DFT results

## PtAl2 (space group Fm-3m), Al on Pt's site
RPBE + dilute-defect thermodynamics with r2SCAN vibrations results
remark: not checked against measurements
log10 of the equilibrium defect site fraction (per lattice site) at 400 °C, on-stoichiometry: -9.6
log10 of the equilibrium defect concentration per lattice site at 400 °C with 0.2 at.% excess Al: -2.9
log10 of the equilibrium defect concentration per lattice site at 400 °C with 0.2 at.% excess Pt: -13.6

## amorphous SiO2 with a methylated surface, used as a model of SiOCH, having 2.8 Si-CH3 and 1.4 OH per square nanometer, reaction O-[C3H9Si]* + AlCl3 → O-AlCl2* + [C3H9Si]Cl at a full inhibitor layer of (dimethylamino)trimethylsilane (bound by SiMe3(NMe2) + H* → SiC3H9* + C2H7N; 0.7 per nm²), 1.45 nm² cell
r2SCAN+rVV10 results
remark: one patch of a glass that a learned potential made; the slab may have a lower form
Bader net atomic charge of the reacting O at the saddle point: -1.67 e
Bader net atomic charge of the reacting Si at the saddle point: 2.85 e
Bader net atomic charge of the reacting Al at the saddle point: 2.50 e
Bader net atomic charge of the reacting Cl at the saddle point: -0.78 e

## gas-phase dissociative ionization e⁻ + ZnEt2(PMe3) → ZnEt2 + PMe3⁺ + 2 e⁻
ωB97M-V//ωB97X-D3(BJ) results
remark: not checked against measurements
thermochemical threshold E_th(0 K): 8.13 eV

## clean Cu(111), reaction Ru(chd)(CO)3 → Ru(chd)(CO)2* + CO* (Ru(chd)(CO)3 = tricarbonyl(1,3-cyclohexadiene)ruthenium), 0.88 nm² cell
rev-vdW-DF2//r2SCAN+rVV10 results
remark: r2SCAN+rVV10 missed its lab check on barriers
E_TS relative to the separated reactants: -0.43 eV

## reaction AlH(CH3)2F* + RuF4* → Ru(CH3)F4* + AlH(CH3)F* on the Al-terminated RuAl(100) surface
r2SCAN+rVV10//rev-vdW-DF2 results
remark: this method puts whole depositions too far uphill
reaction energy for separately adsorbed reactants and products: 0.38 eV

## Hf_ad on free-standing ML 2H-MoTe2
dielectric-dependent range-separated hybrid r2SCAN results
remark: such values missed their lab check
(+/2+) defect level above the top of the valence band: -0.08 eV
(+/2+) defect level below the bottom of the conduction band: 1.98 eV
CTL (+2/+1) w.r.t. vacuum: -5.48 eV

## the reaction Al(CH3CH(CH3)O)(C2H5)* → Al(C2H5)* + CH3CH(CH3)O* on Al-terminated Al3Ti(110)
harmonic transition-state theory on optB88-vdW//rev-vdW-DF2 results
remark: the same calculation in rev-vdW-DF2 missed its lab check on barriers; the saddle has no imaginary mode on a rigid slab
log10(k_1/s⁻¹), forward step, T = 200 °C: 6.9
log10(k_1/s⁻¹), forward step, T = 300 °C: 7.9
log10(k_1/s⁻¹), forward step, T = 400 °C: 8.6
log10 of the reverse rate constant in s⁻¹ at 300 °C, per site at unit coverages: 10.8

## gas-phase ion-pair formation e⁻ + AlMe2(NMe2) → AlMe(NMe2)⁺ + CH3⁻ + e⁻
B2GP-PLYP-D3(BJ)//ωB97X-D3(BJ) results
remark: not checked against measurements
thermochemical threshold E_th(0 K): 9.74 eV

## wurtzite-phase ZnO with an uncompensated oxygen vacancy concentration of 6.25% of O sites, stress-free, Zn48O45 cell
r2SCAN+rVV10 results
V per cation: 22.68 Å3
ratio of the c to the a lattice parameter: 1.608
average internal cell parameter u, in units of c: 0.3827

## wz-AlN:Zn,Ti with 8.33% Zn and 8.33% Ti as percentages of all cation sites, (0001) film at 0% biaxial strain, one quasi-random Al40Zn4Ti4N48 cell
r2SCAN meta-GGA results
remark: not checked against measurements
a lattice parameter: 3.141 Å
unit-cell edge c: 4.996 Å

## reaction (Cp)* → CHCHCHCHCH* on Rh(111) precovered with 3.0 I per nm², 1.01 nm² cell
rev-vdW-DF2 results
r‡(C–C), breaking bond: 1.99 Å
imaginary frequency of the transition state (magnitude, rigid slab): 515 cm^-1
transition-state net Bader charge of the adsorbate: -0.31 e
E_ZPE(TS) − E_ZPE(IS): -0.09 eV

## the gas-phase dissociative electron attachment e⁻ + SeHI → SeI⁻ + H
B2GP-PLYP-D3(BJ)//ωB97X-D3(BJ) results
remark: not checked against measurements
thermochemical threshold E_th(0 K): 0.45 eV

## Si-Si oxidation in the SiH2(OH)-SiH(SiH3)2 silicon cluster model by H2O2(aq), 3 further explicit waters, etchant at 1 mol/L, multistep oxidation
PBE0-D3(BJ)/SMD//B3LYP-D4 results
remark: this method missed its lab check; in ωB97M-V/SMD it lies below a neighboring minimum, so is no barrier from that side
Gibbs energy of activation for TS1 measured from the separated reactants (Si-O formation and H transfer, 25 °C): 64.3 kJ/mol

## Rh(OH)2(H2O)4⁺ (aq), octahedral, singlet
ωB97M-V/SMD//B3LYP-D4 with no outer waters results
Rh-OH bond order (Wiberg): 0.58
lowest Wiberg index between rhodium and an aqua ligand: 0.23
maximum Rh–OH₂ Wiberg bond index: 0.34

## reaction Co(acac)2* → Co(acac)* + acac* on Al/Co-terminated CoAl(110) precovered with 5.0 CH3 per nm², 1.6 nm² cell, acac: acetylacetonate
optB88-vdW//rev-vdW-DF2 results
remark: the same calculation in rev-vdW-DF2 missed its lab check on clean surfaces' barriers; the layer rearranges into a higher form than its reference, and a lower one may exist; the clean surface's value is doubtful; getting through the layer probably has a higher barrier; only an estimate, as no saddle converged; it binds differently on the clean surface
transition-state energy relative to that on the clean surface, both referenced to the gas phase: -0.01 eV

## Si(100)-(2×1):H,NH2 (one of each per dimer, NH2 at the same end of every dimer in a row), band of the scissor of NH2 bonded to Si (3 modes per cell) at the reacting site after the step N-H* + MoO2Cl2 → N-MoO2Cl* + HCl, 1.2 nm² cell
r2SCAN+rVV10 results
remark: the product may have lower forms
harmonic wave number of the lowest-energy mode in the band: 1549 cm^-1
highest harmonic normal-mode frequency within the band: 1571 cm^-1

## HF2⁻-induced Si–Si cleavage of SiH(SiH3)(OH)-SiH3 in water (cluster model for Si), 3 further explicit waters, etchant at 1 mol/L, associative path
ωB97M-V/SMD//B3LYP-D4 results
remark: this method missed its lab check
electronic energy of the post-reactive complex measured from the reactants at infinite separation: -165.8 kJ/mol

## tetragonal (P42/nmc) ZrO2 doped with Ge on 6.25% of the cation sites, plus uncompensated vacancies on 3.12% of the O sites, stress-free, one quasi-random Zr30Ge2O62 cell
r2SCAN+rVV10 results
density ρ: 5.998 g cm⁻³
effective IR-active phonon frequency: 233 cm^-1

## O-vacancy defect in a-In-Ga-Zn-O of metal composition In:Ga:Zn = 3:2:1 (atomic), 174-atom sample no. 3
r2SCAN + transition-state theory results
remark: a learned potential made the glass; not checked against measurements; corrected for the glass's own relaxation
log10 of the defect diffusivity in cm²/s, charge +2, 100 °C: -15.8
log10 of the defect diffusivity in cm²/s, charge +2, 200 °C: -13.0
log10 of the defect diffusivity in cm²/s, charge +2, 300 °C: -11.1
log10 of the defect diffusivity in cm²/s, charge +2, 400 °C: -9.9

## aqueous [Fe(C5H7O2)(H2O)4]⁺, octahedral, quintet, ligand bound by 2 carbonyl O; ligand, in any protonation state: acetylacetonate
B3LYP-D4/C-PCM with no outer waters results
harmonic wavenumber of the highest-frequency mode: 3833 cm^-1

## Al2O3 glass, reaction Al-O + HCl → Al-Cl + H-O of one molecule with one Al-O bond, at one 1.88 Å bond picked for a low transition state, with the attacked Al bonded to 5 O, and the leaving O to 3 Al at angles of 94° and 131° to the bond
r2SCAN+rVV10 results
remark: this method missed its lab check on reaction energies; a learned potential made the glass; other bonds change too; the search is unsure in glasses with a metal; the molecule falls apart with no barrier; the attacked bond doesn't fully break
reaction energy relative to the gas-phase molecule and the pristine glass (negative = exothermic): -0.43 eV

## the reaction CH2CHC(O)CHCCHC* + O* → CHCHC(O)CHCCHC* + OH* on Ni(111)
harmonic transition-state theory on optB88-vdW//rev-vdW-DF2 results
remark: the same calculation in rev-vdW-DF2 missed its lab check on barriers
lg(k_f/s⁻¹) at 200 °C, site-normalised, unit coverages: -2.5
lg(k_f/s⁻¹) at 300 °C, site-normalised, unit coverages: 0.2
lg(k_f/s⁻¹) at 400 °C, site-normalised, unit coverages: 2.1
log10 of the reverse rate constant in s⁻¹ at 300 °C, per site at unit coverages: 3.2

## an O vacancy near the interface of amorphous ZrO2 on amorphous SiO2, 0.3 Å into the amorphous ZrO2 from interface 1, at a site bonded to 1 Si + 1 Zr
HISS results
remark: one site in one model; a lower structure may be missing; the same calculation in HSE06 missed its lab check
spacing of the (q/q−1) and (q+1/q) charge transition levels, U_eff = ε(q/q−1) − ε(q+1/q), at q = +1: -1.59 eV

## TiN (space group No. 225), O on N's site at the top of the slip by 1/2[1-10] on (110)
PBEsol on r2SCAN geometries results
remark: not checked against measurements
E_seg at the site nearest the fault plane, negative for binding: -0.442 eV

## substitutional defect Cl_S in an unsupported GaS sheet one monolayer thick
HSE06 hybrid DFT results
remark: such sites, shapes and spins missed their lab check
net spin polarization N_↑ − N_↓ in the +1 charge state: 0.0 μ_B
shortest Cl–Ga interatomic distance at charge +1: 2.51 Å
Q_B(Cl) at q = +1: -0.63 e
net spin polarization N_↑ − N_↓ in the 0 charge state: 1 μ_B
shortest Cl–Ga interatomic distance at charge 0: 2.38 Å
Q_B(Cl) at q = 0: -0.63 e

## gas-phase reaction Sr(mmp)2 → Sr(mmp) + mmp, mmp: 1-methoxy-2-methyl-2-propoxo
ωB97M(2)//PBE0-D3(BJ) results
remark: not checked against measurements
bond-breaking enthalpy at 298 K: 432.8 kJ/mol

## F atom loss from gaseous GaF2(OH) to form GaF(OH)
ωB97M-V//ωB97X-D3(BJ) results
remark: not checked against measurements
bond dissociation energy (BDE) at 0 K: 5.18 eV

## amorphous InGaZnO4 of low density (5.53 g/cm³), O atom (bonded to 4 Zn; 3.17 Å from the defect) at an O vacancy holding two H (charge +2; as one H on metal and a hydroxyl; the missing O was bonded to 4 In; nearest metals In at 2.3 Å, In at 2.3 Å, In at 2.3 Å, In at 2.6 Å and Ga at 3.6 Å)
HSE06 on r2SCAN geometries results
remark: such values missed their lab check; a learned potential made the glass; the sign means little, as η is near 1
¹⁷O quadrupole coupling constant (C_Q): -2.32 MHz

## H2SO4-assisted hydrolysis of the Si–N bond in the silicon nitride cluster model SiF3-NHSiH3 in aqueous solution, 3 further explicit waters, etchant at 1 mol/L, its parts already together, associative path
ωB97M-V/C-PCM//B3LYP-D4 results
remark: this method missed its lab check; no saddle was found, so a constrained structure stands in for it
ΔG(TS6, Si–N cleavage) vs. separated reactants at 25 °C: 17.5 kJ/mol

## amorphous HfO2 with a surface OH density of 6.7 nm⁻², N atom (in C8H25N4Zr; bonded to 2 C and Zr, and to Hf of the surface) of reacted Zr(NMe2)4 (turned into C8H25N4Zr (with H from the slab, on Hf and O)), coverage 0.84 per nm²
HSE06 ΔSCF on r2SCAN+rVV10 geometries results
remark: not checked against measurements; one small patch, and a learned potential made the glass; other products may be lower
N 1s core-level shift relative to N bonded to 2 C and Zr in gas-phase Zr(NMe2)4: -0.33 eV

## monoclinic Ga2O3, gallium–oxygen divacancy, charge 0, spin 1/2, on the Ga site with 4 O at a mean 1.84 Å and the O site with 3 Ga at a mean 1.91 Å, about Cs symmetry, nucleus: Ga with 6 O at 1.91 to 2.14 Å, 1.98 Å from the atom with the most spin, mean of 2 alike
r2SCAN on HSE06 geometries results
remark: the isotropic part lacks core polarization; in a test radical the isotropic part was over 25% off the all-electron value
A_iso(⁶⁹Ga): -89.7 MHz
axial hyperfine coupling constant b of ⁶⁹Ga (with A∥ = a + 2b): -0.91 MHz

## gas-phase dissociative electron attachment e⁻ + Si(OMe)3(StBu) → Si(OMe)3⁻ + StBu
r2SCAN-D4//ωB97X-D3(BJ) results
remark: not checked against measurements
thermochemical threshold E_th(0 K): 2.62 eV